DFT results

optB88-vdW on rev-vdW-DF2 geometries gives an ordered monolayer of the alcohol C12H26O (R-OH → RO* + ½ H2, R = dodecyl) on bare Ag(111) surface (1-molecule cell, 4.63 molecules/nm²) (remark: not checked against measurements) a reaction energy per molecule (from the uncoated surface and the gas, negative if favourable) of -1.19 eV.
rev-vdW-DF2 gives an ordered monolayer of the alcohol C12H26O (R-OH → RO* + H*, R = dodecyl, H* on a surface anion) on uncoated rutile-phase GeO2(110) (1-molecule cell, 2.8 molecules/nm²) (remark: not checked against measurements; sensitive to the slab's thickness) a reaction energy per molecule (from the uncoated surface and the gas, negative if favourable) of -2.42 eV and a reaction energy per area (from the uncoated surface and the gas, negative if favourable) of -6.8 eV/nm².
optB88-vdW on rev-vdW-DF2 geometries gives an ordered monolayer of the carboxylic acid C11H5F17O2 (R-COOH → RCOO* + ½ H2, R = 1H,1H,2H,2H-perfluorodecyl) on bare Co(0001) surface (2-molecule cell, 3.81 molecules/nm²) (remark: not checked against measurements) a reaction energy per molecule (from the uncoated surface and the gas, negative if favourable) of -2.26 eV.
r2SCAN+rVV10 on rev-vdW-DF2 geometries predicts that an ordered monolayer of the sulfonic acid C10H5F17O3S (R-SO3H → RSO3* + H*, R = 1H,1H,2H,2H-perfluorodecyl, H* on a surface anion) on bare GaN(10-10) (3.04 molecules per nm², 1 per cell) (remark: not checked against measurements) has a reaction energy per molecule (from the uncoated surface and the gas, negative if favourable) of -4.96 eV.
rev-vdW-DF2 predicts that an ordered monolayer of the phosphonic acid C4H11O3P (R-PO(OH)2 → RPO3H* + ½ H2, R = butyl) on bare Ti(0001) surface (2-molecule cell, 3.85 molecules/nm²) (remark: not checked against measurements; r2SCAN+rVV10's magnetism here may be an artefact; without spin, though the layer may be magnetic) has a reaction energy per molecule (from the uncoated surface and the gas, negative if favourable) of -4.07 eV and a reaction energy per area (from the uncoated surface and the gas, negative if favourable) of -15.7 eV/nm².
optB88-vdW on rev-vdW-DF2 geometries predicts that an ordered monolayer of the phosphonic acid C10H6F17O3P (R-PO(OH)2 → RPO3* + H2, R = 1H,1H,2H,2H-perfluorodecyl) on bare Au(111) surface (1-molecule cell, 2.29 molecules/nm²) (remark: not checked against measurements; without the herringbone reconstruction) has a reaction energy per molecule (from the uncoated surface and the gas, negative if favourable) of 0.10 eV.
r2SCAN+rVV10 on rev-vdW-DF2 geometries gives an ordered monolayer of the alcohol C18H38O (R-OH → RO* + ½ H2, R = octadecyl) on bare Pt(111) surface (2-molecule cell, 4.28 molecules/nm²) (remark: not checked against measurements) a reaction energy per molecule (from the uncoated surface and the gas, negative if favourable) of -1.14 eV and a work function of the uncoated surface of 5.84 eV.
optB88-vdW on rev-vdW-DF2 geometries predicts that an ordered monolayer of the carboxylic acid C7H6O2 (R-COOH → RCOO* + H*, R = phenyl, H* on a surface anion) on uncoated wurtzite-phase ZnO (10-10) (2-molecule cell, 3.98 molecules/nm²) (remark: not checked against measurements) has a reaction energy per molecule (from the uncoated surface and the gas, negative if favourable) of -2.63 eV.
BEEF-vdW on rev-vdW-DF2 geometries predicts that an ordered monolayer of C6H6O (R-OH → RO* + H*, R = phenyl, H* on a surface anion) on anatase-type TiO2 with a clean exposed (101) plane (2-molecule cell, 3.45 molecules/nm²) (remark: not checked against measurements) has a reaction energy per molecule (from the uncoated surface and the gas, negative if favourable) of -0.97 eV.
r2SCAN+rVV10 on rev-vdW-DF2 geometries predicts that an ordered monolayer of the carboxylic acid C12H24O2 (R-COOH → RCOO* + ½ H2, R = undecyl) on bare Al(111) surface (2-molecule cell, 4.15 molecules/nm²) (remark: not checked against measurements; a thicker slab binds a little more weakly) has a reaction energy per molecule (from the uncoated surface and the gas, negative if favourable) of -2.61 eV.
rev-vdW-DF2 predicts that an ordered monolayer of the carboxylic acid C19H38O2 (R-COOH → RCOO* + ½ H2, R = octadecyl) on bare Cu(110) surface (1-molecule cell, 5.58 molecules/nm²) (remark: not checked against measurements; a thicker slab binds a little more weakly) has a reaction energy per molecule (from the uncoated surface and the gas, negative if favourable) of -2.52 eV and a reaction energy per area (from the uncoated surface and the gas, negative if favourable) of -14.1 eV/nm².
rev-vdW-DF2 gives an ordered monolayer of the phosphonic acid C4H11O3P (R-PO(OH)2 → RPO3* + H2, R = butyl) on bare Rh(111) (4.6 molecules per nm², 2 per cell) (remark: not checked against measurements) a reaction energy per molecule (from the uncoated surface and the gas, negative if favourable) of -1.06 eV, a reaction energy per area (from the uncoated surface and the gas, negative if favourable) of -4.9 eV/nm² and a work function of the uncoated surface of 5.46 eV.
rev-vdW-DF2 predicts that an ordered monolayer of the alkene C8H8 (C-H* + R-CH=CH2 → C-CH2CH2R*, R = phenyl) on diamond(111), with one H on each top C atom (5.21 molecules per nm², 2 per cell) (remark: not checked against measurements) has a reaction energy per molecule (from the uncoated surface and the gas, negative if favourable) of -0.24 eV and a reaction energy per area (from the uncoated surface and the gas, negative if favourable) of -1.3 eV/nm².
optB88-vdW on rev-vdW-DF2 geometries gives an ordered monolayer of C6H6O (R-OH → RO* + H*, R = phenyl, H* on a surface anion) on bare rutile SnO2(110) (3.11 molecules per nm², 2 per cell) (remark: not checked against measurements; sensitive to the slab's thickness) a reaction energy per molecule (from the uncoated surface and the gas, negative if favourable) of -2.19 eV.
optB88-vdW on rev-vdW-DF2 geometries predicts that an ordered monolayer of the sulfonic acid C12H26O3S (R-SO3H → RSO3* + ½ H2, R = dodecyl) on bare Ir(111) (3.93 molecules per nm², 1 per cell) (remark: not checked against measurements; a thicker slab probably binds a little more strongly) has a reaction energy per molecule (from the uncoated surface and the gas, negative if favourable) of -2.40 eV.
BEEF-vdW on rev-vdW-DF2 geometries gives an ordered monolayer of the thiol C6H6S (R-SH → RS* + ½ H2, R = phenyl) on bare Ni(111) surface (2-molecule cell, 4.81 molecules/nm²) (remark: not checked against measurements) a reaction energy per molecule (from the uncoated surface and the gas, negative if favourable) of -1.32 eV and a work function of the uncoated surface of 5.28 eV.
BEEF-vdW on rev-vdW-DF2 geometries predicts that an ordered monolayer of the amine C12H27N (R-NH2 → RNH2*, R = dodecyl) on bare RuO2(110) (5.1 molecules per nm², 2 per cell) (remark: not checked against measurements; r2SCAN+rVV10's magnetism here may be an artefact; not every molecule is bonded to the surface; without spin, though the layer may be magnetic) has a reaction energy per molecule (from the uncoated surface and the gas, negative if favourable) of -1.83 eV.
BEEF-vdW on rev-vdW-DF2 geometries gives an ordered monolayer of the alkyne C20H38 (R-C≡CH → RCC* + ½ H2, R = octadecyl) on bare NiAl(110) (3.46 molecules per nm², 2 per cell) (remark: not checked against measurements) a reaction energy per molecule (from the uncoated surface and the gas, negative if favourable) of -1.82 eV and a work function of the uncoated surface of 4.91 eV.
BEEF-vdW on rev-vdW-DF2 geometries gives an ordered monolayer of the amine C10H6F17N (R-NH2 → RNH2*, R = 1H,1H,2H,2H-perfluorodecyl) on bare (100)-oriented TiN surface (2-molecule cell, 3.2 molecules/nm²) (remark: not checked against measurements) a reaction energy per molecule (from the uncoated surface and the gas, negative if favourable) of -1.51 eV and a work function of the uncoated surface of 3.14 eV.
rev-vdW-DF2 predicts that an ordered monolayer of C6H6O (R-OH → RO* + ½ H2, R = phenyl) on bare Ta(110) surface (2-molecule cell, 4.35 molecules/nm²) (remark: not checked against measurements; a ring has leant over, and binds through its carbons) has a reaction energy per molecule (from the uncoated surface and the gas, negative if favourable) of -2.72 eV and a reaction energy per area (from the uncoated surface and the gas, negative if favourable) of -11.8 eV/nm².
r2SCAN+rVV10 on rev-vdW-DF2 geometries gives an ordered monolayer of the phosphonic acid C6H7O3P (R-PO(OH)2 → RPO3H* + ½ H2, R = phenyl) on bare Re(0001) (4.36 molecules per nm², 2 per cell) (remark: not checked against measurements) a reaction energy per molecule (from the uncoated surface and the gas, negative if favourable) of -2.92 eV and a work function of the uncoated surface of 5.17 eV.
optB88-vdW on rev-vdW-DF2 geometries gives an ordered monolayer of the phosphonic acid C18H39O3P (R-PO(OH)2 → RPO3H* + H*, R = octadecyl, H* on a surface anion) on bare tetragonal SrTiO3(001), TiO2-ended (1-molecule cell, 3.3 molecules/nm²) (remark: not checked against measurements) a reaction energy per molecule (from the uncoated surface and the gas, negative if favourable) of -5.35 eV.
BEEF-vdW on rev-vdW-DF2 geometries predicts that an ordered monolayer of C6H6O (R-OH → RO* + ½ H2, R = phenyl) on bare Mo(110) surface (2-molecule cell, 4.09 molecules/nm²) (remark: not checked against measurements; a ring has leant over, and binds through its carbons) has a reaction energy per molecule (from the uncoated surface and the gas, negative if favourable) of -1.40 eV.
r2SCAN+rVV10 on rev-vdW-DF2 geometries predicts that an ordered monolayer of the thiol C4H10S (R-SH → RS* + H*, R = butyl, H* on a surface anion) on bare (100)-oriented MgO surface (1-molecule cell, 3.79 molecules/nm²) (remark: not checked against measurements; protons moved, so the layer isn't quite the equation's product) has a reaction energy per molecule (from the uncoated surface and the gas, negative if favourable) of -0.77 eV.
rev-vdW-DF2 gives an ordered monolayer of the amine C12H27N (R-NH2 → RNH2*, R = dodecyl) on bare CoSi2(111), ending in a Si-Co-Si trilayer (2-molecule cell, 4.1 molecules/nm²) (remark: not checked against measurements; not every molecule is bonded to the surface) a reaction energy per molecule (from the uncoated surface and the gas, negative if favourable) of -1.68 eV and a reaction energy per area (from the uncoated surface and the gas, negative if favourable) of -6.9 eV/nm².
rev-vdW-DF2 gives an ordered monolayer of the amine C10H6F17N (R-NH2 → RNH2*, R = 1H,1H,2H,2H-perfluorodecyl) on bare Ru(0001) surface (1-molecule cell, 2.27 molecules/nm²) (remark: not checked against measurements) a reaction energy per molecule (from the uncoated surface and the gas, negative if favourable) of -1.92 eV, a reaction energy per area (from the uncoated surface and the gas, negative if favourable) of -4.4 eV/nm² and a work function of the uncoated surface of 5.34 eV.
BEEF-vdW on rev-vdW-DF2 geometries predicts that an ordered monolayer of the phosphonic acid C6H6F9O3P (R-PO(OH)2 → RPO3H* + H*, R = 1H,1H,2H,2H-perfluorohexyl, H* on a surface anion) on bare (001)-oriented monoclinic HfO2 surface (1-molecule cell, 1.9 molecules/nm²) (remark: not checked against measurements; the surface may rebuild to a lower form; protons moved, so the layer isn't quite the equation's product; includes a rearrangement of the surface) has a reaction energy per molecule (from the uncoated surface and the gas, negative if favourable) of -3.82 eV.
optB88-vdW on rev-vdW-DF2 geometries predicts that an ordered monolayer of the aminosilane C10H12F5NSi (O-H* + R-SiMe2(NMe2) → O-SiMe2R* + HNMe2, R = pentafluorophenyl) on hydroxylated α-Al2O3(0001) (15.3 bridging OH/nm²) (2-molecule cell, 2.56 molecules/nm²) (remark: not checked against measurements) has a reaction energy per molecule (from the uncoated surface and the gas, negative if favourable) of -0.50 eV.